Compound; Symmetry; System; Functional; WGP ER (λ = 248 nm) [dB]; Wire-grid polarizer transmittance at 248 nm [%]
Ca3LaBiTe3; P4/mmm; -; Meep, on r2SCAN with the gap of HSE06; 38.8; 43
Ti4O6NF; Cm, no. 8; -; Meep, on r2SCAN+U with the gap of HSE06; 38.4; 36
ordered Hf0.5Ti0.5B2; P6/mmm, no. 191; -; Meep, on r2SCAN; 34.1; 44
MnCd2RbCsTe4; Ima2, no. 46; -; Meep, on r2SCAN+rVV10 with the gap of HSE06; 36.8; 44
Pt2ThSe4; I41/a; gap: HSE06, wavelength: 248, period: 100, width: 30, height: 150; Meep, on r2SCAN+D4 with the gap of HSE06; 49.5; 40
La6Ni6P16S; I-43m; -; Meep, on r2SCAN; 36.6; 43
Al3Os5; P4/mmm, no. 123; -; Meep, on r2SCAN; 28.7; 48
BiLaCa4Te4; I4/m, no. 87; -; Meep, on r2SCAN with the gap of HSE06; 49.3; 42
cadmium metavanadate; Pbcn, no. 60; gap: own, wavelength: 248, period: 100, width: 30, height: 150; Meep, on r2SCAN+U; 22.5; 47
Ni3PdPt2O9; P3c1; -; Meep, on r2SCAN+U with the gap of HSE06; 40.5; 43
Cu7Bi8AgO8S8; P-4m2, no. 115; -; Meep, on r2SCAN+rVV10 with the gap of HSE06; 57.1; 40
MgTa2N3; P63/mcm; -; Meep, on r2SCAN; 37.5; 42
AgLaSe2; P21/c, no. 14; -; Meep, on r2SCAN with the gap of HSE06; 41.7; 43
Ta2Bi4SrO11Te; Pmc21, no. 26; gap: HSE06, wavelength: 248, period: 100, width: 30, height: 150; Meep, on r2SCAN with the gap of HSE06; 44.1; 42
chalcopyrite lithium gallium telluride; -; -; Meep, on r2SCAN+rVV10 with the gap of HSE06; 59.5; 41
AuSiP; R3m, no. 160; gap: G0W0, wavelength: 248, period: 100, width: 30, height: 150; Meep, on r2SCAN with the gap of G0W0 from r2SCAN; 40.1; 40
Li2Ag4Te3; P-3m1; -; Meep, on r2SCAN+D4 with the gap of HSE06; 42.2; 41
Zn3Rb2Te4; Ibam, no. 72; -; Meep, on r2SCAN with the gap of HSE06; 51.9; 41
MgRuAlB6; Pbam; -; Meep, on r2SCAN; 35.8; 44
Ti3Bi3O11; Pn-3, no. 201; -; Meep, on r2SCAN; 39.1; 43
delta-uranium trioxide; -; -; Meep, on r2SCAN with the gap of HSE06; 37.1; 44
Al8Mn2C5; R-3m, no. 166; -; Meep, on r2SCAN; 51.2; 40
Ti2HfZn3N6; P3m1, no. 156; gap: HSE06, wavelength: 248, period: 100, width: 30, height: 150; Meep, on PBEsol with the gap of HSE06; 45.3; 39
VHf2B6; P6/mmm, no. 191; -; Meep, on r2SCAN+rVV10; 34.0; 44
Al2In4AgLi5Te12; I-4, no. 82; -; Meep, on r2SCAN with the gap of HSE06; 57.9; 41
beta-lead(II) oxide; -; gap: own, wavelength: 248, period: 100, width: 30, height: 150; Meep, on r2SCAN; 32.6; 44
AlIn2CuLi2Te6; I-42d, no. 122; -; Meep, on r2SCAN with the gap of HSE06; 52.9; 41
rock-salt HgTe; Fm-3m; -; Meep, on r2SCAN+rVV10; 15.7; 42
NaY3Se4; Pm-3m; -; Meep, on r2SCAN; 41.1; 43
Ru2La4Cl; R-3m, no. 166; -; Meep, on r2SCAN+rVV10; 20.7; 44
BiCu7O12; Im-3; -; Meep, on r2SCAN+U with the gap of HSE06; 20.3; 43
BiAlS3; Pnma; -; Meep, on r2SCAN with the gap of HSE06; 37.9; 43